DFT results

* gas-phase dissociative electron attachment e⁻ + TiCp2Me2 → TiCp2Me + CH3⁻: PBE0-D3(BJ)//ωB97X-D3(BJ) (remark: not checked against measurements) thermochemical threshold energy at 0 K 1.71 eV